Simulation summary

Crystal  Space group  System  Method  Remark  Result
tetragonal HfCuGe  I4/mmm, tetragonal  n-type carriers  HSE06 + spin-orbit coupling  -  Seebeck coefficient at 600 K (doping 1e+18 per cm³) -3 μV/K; Seebeck coefficient at 600 K (doping 1e+19 per cm³) -3 μV/K; Seebeck coefficient at 600 K (doping 1e+20 per cm³) -3 μV/K; Seebeck coefficient at 600 K (doping 1e+21 per cm³) -1 μV/K
Cu9SbAs2S12  I-42m  -  r2SCAN meta-GGA  -  mean phonon frequency (Cu) 119 cm-1; mean phonon frequency (Sb) 142 cm-1; mean phonon frequency (As) 188 cm-1; mean phonon frequency (S) 254 cm-1
monoclinic KLa₂TaO₆  C2/m, monoclinic  -  r2SCAN meta-GGA  -  mean phonon frequency (K) 143 cm-1; mean phonon frequency (La) 141 cm-1; mean phonon frequency (Ta) 188 cm-1; mean phonon frequency (O) 400 cm-1
orthorhombic CsMoO₂F₃  Imma, orthorhombic  -  r2SCAN meta-GGA  has imaginary modes; without LO-TO splitting  highest zone-center phonon 1010 cm-1
SrCaVF6  P-31c  -  r²SCAN+U  -  vibrational free energy (50 K) 45 meV/atom; vibrational free energy (100 K) 42 meV/atom; vibrational free energy (200 K) 29 meV/atom; vibrational free energy (298 K) 5 meV/atom; vibrational free energy (600 K) -106 meV/atom; vibrational free energy (1000 K) -311 meV/atom
junitoite (CaZn₂Si₂O₇·H₂O)  -  -  r2SCAN meta-GGA  -  powder d 0.31 pm/V; largest d with pump and harmonic polarised alike 0.47 pm/V; Miller ratio 0.051 pm/V
Zr3AlN  Cmcm  -  r2SCAN meta-GGA  -  resistivity at 300 K 32.0 μΩ cm
cubic YSc₃O₆  Ia3̄, cubic  -  r2SCAN meta-GGA  without LO-TO splitting  highest zone-center phonon 652 cm-1
rhombohedral Sr₃AgSbO₆  R3̄c, rhombohedral  300 K  r2SCAN meta-GGA  -  lattice thermal conductivity within one 100 nm grain (a) 1.6 W/(m K); lattice thermal conductivity within one 100 nm grain (b) 1.6 W/(m K); lattice thermal conductivity within one 100 nm grain (c) 2.4 W/(m K)
monoclinic ZnAl₂Se₂S₂  C2, monoclinic  -  r2SCAN meta-GGA  signs depend on the cell's orientation  electrons' part of the Pockels coefficient (r43) 1.58 pm/V; electrons' part of the Pockels coefficient (r32) 1.55 pm/V; electrons' part of the Pockels coefficient (r61) -1.42 pm/V; electrons' part of the Pockels coefficient (r12) -1.43 pm/V; electrons' part of the Pockels coefficient (r22) -0.27 pm/V; electrons' part of the Pockels coefficient (r41) -0.13 pm/V
orthorhombic Al₄SnS₇  Pmn2₁, orthorhombic  600 K  r2SCAN meta-GGA  -  cubic forces at classical thermal displacements percent of harmonic 24; four phonon percent of heat carrying phonons scattering 16; tunnelling percent of conductivity 14
trigonal strontium tetrafluoroborate (Sr(BF₄)₂)  P3̄m1, trigonal  -  r²SCAN and r²SCAN+rVV10  -  highest polar longitudinal frequency 1248 cm-1